Relaxed structures from a DFT study of H2O adsorbed on Si-terminated NiSi2(111) precovered with 15.6 Si per nm²

They can include metastable forms and reference structures, such as a clean host or a free molecule. Learned potentials proposed many of the starting structures, and made any amorphous part.

A slab (H2Ni36OSi90), relaxed in rev-vdW-DF2 with the first 54 atoms held:
129
Lattice="11.5344 0 0 -5.7672 9.9891 0 0 0 30" pbc="T T F"
Si 0 2.22 6
Si 3.845 2.22 6
Si 7.69 2.22 6
Si -1.922 5.55 6
Si 1.922 5.55 6
Si 5.767 5.55 6
Si -3.845 8.879 6
Si 0 8.879 6
Si 3.845 8.879 6
Ni 1.922 1.11 6.785
Ni 5.767 1.11 6.785
Ni 9.612 1.11 6.785
Ni 0 4.44 6.785
Ni 3.845 4.44 6.785
Ni 7.69 4.44 6.785
Ni -1.922 7.769 6.785
Ni 1.922 7.769 6.785
Ni 5.767 7.769 6.785
Si 0 0 7.57
Si 3.845 0 7.57
Si 7.69 0 7.57
Si -1.922 3.33 7.57
Si 1.922 3.33 7.57
Si 5.767 3.33 7.57
Si -3.845 6.659 7.57
Si 0 6.659 7.57
Si 3.845 6.659 7.57
Si 1.922 1.11 9.139
Si 5.767 1.11 9.139
Si 9.612 1.11 9.139
Si 0 4.44 9.139
Si 3.845 4.44 9.139
Si 7.69 4.44 9.139
Si -1.922 7.769 9.139
Si 1.922 7.769 9.139
Si 5.767 7.769 9.139
Ni 0 0 9.924
Ni 3.845 0 9.924
Ni 7.69 0 9.924
Ni -1.922 3.33 9.924
Ni 1.922 3.33 9.924
Ni 5.767 3.33 9.924
Ni -3.845 6.659 9.924
Ni 0 6.659 9.924
Ni 3.845 6.659 9.924
Si 0 2.22 10.709
Si 3.845 2.22 10.709
Si 7.69 2.22 10.709
Si -1.922 5.55 10.709
Si 1.922 5.55 10.709
Si 5.767 5.55 10.709
Si -3.845 8.879 10.709
Si 0 8.879 10.709
Si 3.845 8.879 10.709
Si -1.897 3.317 12.274
Si 1.945 3.315 12.277
Si 5.789 3.315 12.277
Si -3.823 6.646 12.277
Si 0.022 6.645 12.277
Si 3.866 6.645 12.277
Si -5.745 9.975 12.278
Si -1.9 9.975 12.278
Si 1.945 9.976 12.279
Ni 0.022 2.205 13.067
Ni 3.866 2.205 13.069
Ni 7.715 2.21 13.061
Ni -1.901 5.535 13.065
Ni 1.943 5.533 13.067
Ni 5.789 5.534 13.066
Ni -3.823 8.866 13.069
Ni 0.021 8.865 13.069
Ni 3.866 8.865 13.068
Si 1.943 1.096 13.866
Si 5.794 1.099 13.854
Si 9.634 1.096 13.862
Si 0.021 4.424 13.865
Si 3.867 4.426 13.864
Si 7.713 4.427 13.865
Si -1.901 7.753 13.864
Si 1.944 7.753 13.863
Si 5.789 7.753 13.863
Si 0.041 2.194 15.42
Si 3.883 2.192 15.421
Si 7.735 2.203 15.411
Si -1.882 5.525 15.415
Si 1.96 5.523 15.419
Si 5.803 5.523 15.416
Si -3.807 8.855 15.422
Si 0.037 8.858 15.42
Si 3.883 8.855 15.42
Ni 1.969 1.082 16.233
Ni 5.827 1.092 16.207
Ni 9.659 1.085 16.223
Ni 0.046 4.411 16.228
Ni 3.89 4.41 16.226
Ni 7.738 4.419 16.232
Ni -1.874 7.742 16.227
Ni 1.966 7.741 16.225
Ni 5.812 7.74 16.224
Si -1.881 3.303 16.973
Si 1.964 3.302 16.973
Si 5.811 3.305 16.968
Si -3.803 6.637 16.967
Si 0.042 6.631 16.971
Si 3.884 6.631 16.97
Si -5.728 9.961 16.972
Si -1.868 9.968 16.956
Si 1.966 9.963 16.964
Si 5.703 1.111 18.621
Si 9.539 1.111 18.635
Si -0.071 4.439 18.641
Si 3.78 4.437 18.639
Si 7.62 4.429 18.642
Si -1.997 7.756 18.639
Si 1.853 7.769 18.637
Si 5.702 7.765 18.638
Si 1.844 1.11 18.651
Si 1.855 3.329 19.59
Si 5.699 3.315 19.595
Si 9.547 3.321 19.599
Si 7.617 6.637 19.601
Si -0.067 6.654 19.594
Si 3.779 6.654 19.59
Si -1.988 9.979 19.551
Si 1.851 9.985 19.59
Si 5.69 9.981 19.589
H -3.693 8.208 21.826
O -3.503 9.131 22.087
H -2.827 9.055 22.783

A slab (H2Ni36OSi90), relaxed in rev-vdW-DF2 with the first 54 atoms held:
129
Lattice="11.5344 0 0 -5.7672 9.9891 0 0 0 30" pbc="T T F"
Si 0 2.22 6
Si 3.845 2.22 6
Si 7.69 2.22 6
Si -1.922 5.55 6
Si 1.922 5.55 6
Si 5.767 5.55 6
Si -3.845 8.879 6
Si 0 8.879 6
Si 3.845 8.879 6
Ni 1.922 1.11 6.785
Ni 5.767 1.11 6.785
Ni 9.612 1.11 6.785
Ni 0 4.44 6.785
Ni 3.845 4.44 6.785
Ni 7.69 4.44 6.785
Ni -1.922 7.769 6.785
Ni 1.922 7.769 6.785
Ni 5.767 7.769 6.785
Si 0 0 7.57
Si 3.845 0 7.57
Si 7.69 0 7.57
Si -1.922 3.33 7.57
Si 1.922 3.33 7.57
Si 5.767 3.33 7.57
Si -3.845 6.659 7.57
Si 0 6.659 7.57
Si 3.845 6.659 7.57
Si 1.922 1.11 9.139
Si 5.767 1.11 9.139
Si 9.612 1.11 9.139
Si 0 4.44 9.139
Si 3.845 4.44 9.139
Si 7.69 4.44 9.139
Si -1.922 7.769 9.139
Si 1.922 7.769 9.139
Si 5.767 7.769 9.139
Ni 0 0 9.924
Ni 3.845 0 9.924
Ni 7.69 0 9.924
Ni -1.922 3.33 9.924
Ni 1.922 3.33 9.924
Ni 5.767 3.33 9.924
Ni -3.845 6.659 9.924
Ni 0 6.659 9.924
Ni 3.845 6.659 9.924
Si 0 2.22 10.709
Si 3.845 2.22 10.709
Si 7.69 2.22 10.709
Si -1.922 5.55 10.709
Si 1.922 5.55 10.709
Si 5.767 5.55 10.709
Si -3.845 8.879 10.709
Si 0 8.879 10.709
Si 3.845 8.879 10.709
Si -1.9 3.316 12.279
Si 1.945 3.314 12.277
Si 5.789 3.315 12.279
Si -3.822 6.645 12.279
Si 0.025 6.646 12.273
Si 3.867 6.644 12.277
Si -5.746 9.974 12.277
Si -1.9 9.975 12.277
Si 1.944 9.974 12.277
Ni 0.021 2.205 13.067
Ni 3.867 2.205 13.068
Ni 7.71 2.204 13.071
Ni -1.895 5.539 13.061
Ni 1.944 5.534 13.065
Ni 5.788 5.534 13.07
Ni -3.823 8.864 13.067
Ni 0.022 8.864 13.065
Ni 3.864 8.862 13.067
Si 1.944 1.094 13.865
Si 5.788 1.092 13.864
Si 9.634 1.093 13.863
Si 0.024 4.424 13.864
Si 3.865 4.424 13.864
Si 7.717 4.428 13.851
Si -1.899 7.756 13.864
Si 1.943 7.752 13.865
Si 5.788 7.755 13.863
Si 0.036 2.193 15.418
Si 3.884 2.194 15.421
Si 7.726 2.197 15.422
Si -1.874 5.53 15.412
Si 1.962 5.524 15.416
Si 5.807 5.52 15.422
Si -3.809 8.852 15.418
Si 0.04 8.854 15.416
Si 3.88 8.851 15.419
Ni 1.967 1.081 16.229
Ni 5.816 1.081 16.228
Ni 9.655 1.081 16.224
Ni 0.052 4.411 16.227
Ni 3.892 4.412 16.229
Ni 7.753 4.422 16.202
Ni -1.873 7.747 16.229
Ni 1.967 7.738 16.227
Ni 5.812 7.74 16.224
Si -1.879 3.302 16.965
Si 1.965 3.3 16.969
Si 5.823 3.309 16.951
Si -3.802 6.634 16.965
Si 0.04 6.631 16.974
Si 3.885 6.631 16.971
Si -5.729 9.96 16.971
Si -1.881 9.964 16.97
Si 1.963 9.958 16.97
Si 1.839 1.1 18.64
Si 5.674 1.085 18.642
Si 9.527 1.101 18.637
Si -0.093 4.434 18.637
Si 3.74 4.43 18.644
Si 7.603 4.428 18.622
Si -2.007 7.751 18.64
Si 1.834 7.759 18.64
Si 5.683 7.758 18.638
Si 5.674 3.308 19.544
Si 1.815 3.314 19.6
Si 9.519 3.316 19.587
Si -0.084 6.643 19.599
Si 3.758 6.647 19.589
Si 7.602 6.634 19.587
Si -2.017 9.957 19.602
Si 1.838 9.972 19.589
Si 5.683 9.973 19.59
H 4.232 1.587 21.93
H 3.428 2.896 21.891
O 4.332 2.553 22.029

A slab (H2Ni36OSi90), relaxed in rev-vdW-DF2 with the first 54 atoms held:
129
Lattice="11.5344 0 0 -5.7672 9.9891 0 0 0 30" pbc="T T F"
Si 0 2.22 6
Si 3.845 2.22 6
Si 7.69 2.22 6
Si -1.922 5.55 6
Si 1.922 5.55 6
Si 5.767 5.55 6
Si -3.845 8.879 6
Si 0 8.879 6
Si 3.845 8.879 6
Ni 1.922 1.11 6.785
Ni 5.767 1.11 6.785
Ni 9.612 1.11 6.785
Ni 0 4.44 6.785
Ni 3.845 4.44 6.785
Ni 7.69 4.44 6.785
Ni -1.922 7.769 6.785
Ni 1.922 7.769 6.785
Ni 5.767 7.769 6.785
Si 0 0 7.57
Si 3.845 0 7.57
Si 7.69 0 7.57
Si -1.922 3.33 7.57
Si 1.922 3.33 7.57
Si 5.767 3.33 7.57
Si -3.845 6.659 7.57
Si 0 6.659 7.57
Si 3.845 6.659 7.57
Si 1.922 1.11 9.139
Si 5.767 1.11 9.139
Si 9.612 1.11 9.139
Si 0 4.44 9.139
Si 3.845 4.44 9.139
Si 7.69 4.44 9.139
Si -1.922 7.769 9.139
Si 1.922 7.769 9.139
Si 5.767 7.769 9.139
Ni 0 0 9.924
Ni 3.845 0 9.924
Ni 7.69 0 9.924
Ni -1.922 3.33 9.924
Ni 1.922 3.33 9.924
Ni 5.767 3.33 9.924
Ni -3.845 6.659 9.924
Ni 0 6.659 9.924
Ni 3.845 6.659 9.924
Si 0 2.22 10.709
Si 3.845 2.22 10.709
Si 7.69 2.22 10.709
Si -1.922 5.55 10.709
Si 1.922 5.55 10.709
Si 5.767 5.55 10.709
Si -3.845 8.879 10.709
Si 0 8.879 10.709
Si 3.845 8.879 10.709
Si -1.899 3.318 12.277
Si 1.946 3.317 12.277
Si 5.791 3.318 12.278
Si -3.821 6.647 12.278
Si 0.023 6.644 12.275
Si 3.869 6.647 12.277
Si -5.744 9.978 12.277
Si -1.899 9.976 12.279
Si 1.946 9.977 12.277
Ni 0.022 2.21 13.067
Ni 3.868 2.208 13.069
Ni 7.713 2.209 13.069
Ni -1.9 5.537 13.068
Ni 1.946 5.538 13.065
Ni 5.791 5.537 13.069
Ni -3.822 8.867 13.068
Ni 0.025 8.863 13.061
Ni 3.867 8.868 13.066
Si 1.945 1.099 13.863
Si 5.792 1.093 13.854
Si 9.636 1.098 13.863
Si 0.024 4.429 13.865
Si 3.868 4.428 13.864
Si 7.714 4.428 13.866
Si -1.897 7.757 13.861
Si 1.947 7.756 13.864
Si 5.79 7.758 13.864
Si 0.04 2.2 15.419
Si 3.889 2.198 15.42
Si 7.729 2.2 15.421
Si -1.883 5.527 15.42
Si 1.963 5.526 15.416
Si 5.81 5.528 15.422
Si 0.044 8.85 15.411
Si -3.803 8.858 15.42
Si 3.886 8.861 15.416
Ni 1.97 1.085 16.224
Ni 5.817 1.07 16.207
Ni 9.659 1.085 16.225
Ni 0.048 4.414 16.227
Ni 3.893 4.412 16.228
Ni 7.738 4.413 16.232
Ni -1.872 7.741 16.22
Ni 1.974 7.739 16.229
Ni 5.815 7.745 16.226
Si -1.877 3.307 16.972
Si 1.967 3.307 16.971
Si 5.811 3.294 16.959
Si -3.799 6.639 16.972
Si 0.045 6.637 16.972
Si 3.893 6.634 16.966
Si -5.724 9.969 16.971
Si -1.877 9.964 16.963
Si 1.967 9.964 16.967
Si 1.875 1.166 18.637
Si 5.72 1.163 18.622
Si 9.562 1.164 18.638
Si -0.047 4.497 18.639
Si 3.791 4.506 18.641
Si 7.646 4.501 18.65
Si -1.966 7.827 18.633
Si 1.863 7.832 18.638
Si 5.715 7.826 18.64
Si 3.805 0.059 19.587
Si 7.64 0.063 19.593
Si 11.491 0.057 19.591
Si 1.877 3.386 19.592
Si 5.722 3.386 19.56
Si 9.572 3.384 19.589
Si -0.048 6.716 19.597
Si 3.784 6.731 19.593
Si 7.65 6.723 19.586
H 5.031 5.803 21.8
O 5.767 5.215 22.064
H 5.427 4.719 22.829

A slab (H2Ni36OSi90), relaxed in rev-vdW-DF2 with the first 54 atoms held:
129
Lattice="11.5344 0 0 -5.7672 9.9891 0 0 0 30" pbc="T T F"
Si 0 2.22 6
Si 3.845 2.22 6
Si 7.69 2.22 6
Si -1.922 5.55 6
Si 1.922 5.55 6
Si 5.767 5.55 6
Si -3.845 8.879 6
Si 0 8.879 6
Si 3.845 8.879 6
Ni 1.922 1.11 6.785
Ni 5.767 1.11 6.785
Ni 9.612 1.11 6.785
Ni 0 4.44 6.785
Ni 3.845 4.44 6.785
Ni 7.69 4.44 6.785
Ni -1.922 7.769 6.785
Ni 1.922 7.769 6.785
Ni 5.767 7.769 6.785
Si 0 0 7.57
Si 3.845 0 7.57
Si 7.69 0 7.57
Si -1.922 3.33 7.57
Si 1.922 3.33 7.57
Si 5.767 3.33 7.57
Si -3.845 6.659 7.57
Si 0 6.659 7.57
Si 3.845 6.659 7.57
Si 1.922 1.11 9.139
Si 5.767 1.11 9.139
Si 9.612 1.11 9.139
Si 0 4.44 9.139
Si 3.845 4.44 9.139
Si 7.69 4.44 9.139
Si -1.922 7.769 9.139
Si 1.922 7.769 9.139
Si 5.767 7.769 9.139
Ni 0 0 9.924
Ni 3.845 0 9.924
Ni 7.69 0 9.924
Ni -1.922 3.33 9.924
Ni 1.922 3.33 9.924
Ni 5.767 3.33 9.924
Ni -3.845 6.659 9.924
Ni 0 6.659 9.924
Ni 3.845 6.659 9.924
Si 0 2.22 10.709
Si 3.845 2.22 10.709
Si 7.69 2.22 10.709
Si -1.922 5.55 10.709
Si 1.922 5.55 10.709
Si 5.767 5.55 10.709
Si -3.845 8.879 10.709
Si 0 8.879 10.709
Si 3.845 8.879 10.709
Si -1.901 3.315 12.277
Si 1.943 3.314 12.277
Si 5.789 3.315 12.277
Si -3.823 6.645 12.279
Si 0.022 6.646 12.279
Si 3.867 6.644 12.277
Si -5.745 9.974 12.277
Si -1.9 9.974 12.279
Si 1.948 9.976 12.273
Ni 0.019 2.203 13.067
Ni 3.866 2.205 13.067
Ni 7.712 2.205 13.065
Ni -1.902 5.534 13.071
Ni 1.943 5.535 13.067
Ni 5.789 5.535 13.068
Ni -3.824 8.864 13.07
Ni 0.027 8.868 13.061
Ni 3.866 8.864 13.065
Si 1.943 1.096 13.863
Si 5.791 1.097 13.864
Si 9.632 1.093 13.865
Si 0.022 4.423 13.863
Si 3.866 4.424 13.865
Si 7.71 4.422 13.864
Si -1.895 7.758 13.851
Si 1.946 7.754 13.864
Si 5.787 7.754 13.864
Si 0.035 2.192 15.419
Si 3.881 2.193 15.418
Si 7.73 2.194 15.416
Si -1.886 5.527 15.422
Si 1.958 5.522 15.418
Si 5.807 5.524 15.421
Si -3.805 8.85 15.422
Si 0.049 8.86 15.412
Si 3.885 8.853 15.416
Ni 1.967 1.081 16.224
Ni 5.817 1.087 16.229
Ni 9.657 1.079 16.227
Ni 0.043 4.41 16.224
Ni 3.89 4.41 16.228
Ni 7.738 4.41 16.228
Ni 1.975 7.741 16.227
Ni 5.815 7.741 16.23
Ni -1.858 7.751 16.202
Si -1.881 3.299 16.97
Si 1.96 3.301 16.971
Si 5.808 3.304 16.97
Si -3.789 6.639 16.951
Si 0.043 6.632 16.965
Si 3.888 6.63 16.969
Si -5.727 9.961 16.971
Si -1.879 9.963 16.965
Si 1.963 9.96 16.974
Si 1.837 1.102 18.638
Si 5.682 1.095 18.64
Si 9.523 1.102 18.64
Si -0.086 4.433 18.637
Si 3.76 4.432 18.64
Si 7.596 4.418 18.642
Si -2.01 7.76 18.621
Si 1.828 7.767 18.638
Si 5.662 7.763 18.644
Si 7.596 6.64 19.544
Si 1.837 3.316 19.59
Si 5.673 3.301 19.602
Si 9.527 3.315 19.589
Si -0.094 6.648 19.586
Si 3.736 6.647 19.599
Si -2.01 9.967 19.586
Si 1.837 9.976 19.599
Si 5.679 9.979 19.589
H 5.328 6.223 21.87
H 6.156 4.93 21.961
O 6.237 5.901 22.031

A slab (H2Ni36OSi90), relaxed in rev-vdW-DF2 with the first 54 atoms held:
129
Lattice="11.5344 0 0 -5.7672 9.9891 0 0 0 30" pbc="T T F"
Si 0 2.22 6
Si 3.845 2.22 6
Si 7.69 2.22 6
Si -1.922 5.55 6
Si 1.922 5.55 6
Si 5.767 5.55 6
Si -3.845 8.879 6
Si 0 8.879 6
Si 3.845 8.879 6
Ni 1.922 1.11 6.785
Ni 5.767 1.11 6.785
Ni 9.612 1.11 6.785
Ni 0 4.44 6.785
Ni 3.845 4.44 6.785
Ni 7.69 4.44 6.785
Ni -1.922 7.769 6.785
Ni 1.922 7.769 6.785
Ni 5.767 7.769 6.785
Si 0 0 7.57
Si 3.845 0 7.57
Si 7.69 0 7.57
Si -1.922 3.33 7.57
Si 1.922 3.33 7.57
Si 5.767 3.33 7.57
Si -3.845 6.659 7.57
Si 0 6.659 7.57
Si 3.845 6.659 7.57
Si 1.922 1.11 9.139
Si 5.767 1.11 9.139
Si 9.612 1.11 9.139
Si 0 4.44 9.139
Si 3.845 4.44 9.139
Si 7.69 4.44 9.139
Si -1.922 7.769 9.139
Si 1.922 7.769 9.139
Si 5.767 7.769 9.139
Ni 0 0 9.924
Ni 3.845 0 9.924
Ni 7.69 0 9.924
Ni -1.922 3.33 9.924
Ni 1.922 3.33 9.924
Ni 5.767 3.33 9.924
Ni -3.845 6.659 9.924
Ni 0 6.659 9.924
Ni 3.845 6.659 9.924
Si 0 2.22 10.709
Si 3.845 2.22 10.709
Si 7.69 2.22 10.709
Si -1.922 5.55 10.709
Si 1.922 5.55 10.709
Si 5.767 5.55 10.709
Si -3.845 8.879 10.709
Si 0 8.879 10.709
Si 3.845 8.879 10.709
Si -1.9 3.315 12.279
Si 1.945 3.316 12.279
Si 5.79 3.314 12.277
Si -3.822 6.644 12.277
Si 0.023 6.645 12.279
Si 3.87 6.646 12.273
Si -5.745 9.974 12.277
Si -1.901 9.974 12.277
Si 1.944 9.975 12.277
Ni 0.02 2.204 13.071
Ni 3.866 2.205 13.067
Ni 7.712 2.205 13.068
Ni -1.902 5.534 13.07
Ni 1.95 5.539 13.061
Ni 5.789 5.534 13.065
Ni -3.826 8.862 13.067
Ni 0.022 8.864 13.067
Ni 3.867 8.864 13.065
Si 1.944 1.093 13.863
Si 5.789 1.095 13.865
Si 9.633 1.092 13.864
Si 0.028 4.428 13.851
Si 3.869 4.425 13.864
Si 7.709 4.425 13.864
Si -1.901 7.755 13.863
Si 1.946 7.756 13.864
Si 5.787 7.752 13.865
Si 0.036 2.197 15.422
Si 3.881 2.193 15.418
Si 7.729 2.194 15.421
Si -1.882 5.521 15.422
Si 1.971 5.53 15.412
Si 5.807 5.524 15.416
Si -3.81 8.851 15.419
Si 0.036 8.852 15.418
Si 3.885 8.854 15.416
Ni 1.966 1.081 16.224
Ni 5.812 1.081 16.228
Ni 9.66 1.081 16.228
Ni 0.064 4.421 16.202
Ni 3.897 4.411 16.227
Ni 7.737 4.412 16.229
Ni -1.878 7.74 16.224
Ni 1.972 7.747 16.229
Ni 5.812 7.738 16.227
Si -1.867 3.309 16.951
Si 1.966 3.302 16.965
Si 5.811 3.3 16.969
Si -3.804 6.631 16.971
Si 0.043 6.634 16.965
Si 3.885 6.631 16.974
Si -5.726 9.959 16.97
Si -1.885 9.96 16.971
Si 1.964 9.964 16.971
Si 1.838 1.103 18.637
Si 5.684 1.103 18.64
Si 9.519 1.088 18.642
Si -0.086 4.431 18.622
Si 3.752 4.438 18.637
Si 7.585 4.433 18.644
Si -2.007 7.761 18.638
Si 1.838 7.755 18.64
Si 5.679 7.762 18.64
Si 9.519 3.311 19.543
Si 1.829 3.319 19.587
Si 5.66 3.318 19.599
Si -0.087 6.637 19.587
Si 3.76 6.647 19.599
Si 7.603 6.65 19.589
Si -2.006 9.976 19.59
Si 1.829 9.961 19.603
Si 5.683 9.975 19.589
H 7.268 2.916 21.88
H 8.077 1.611 21.953
O 8.173 2.58 22.031
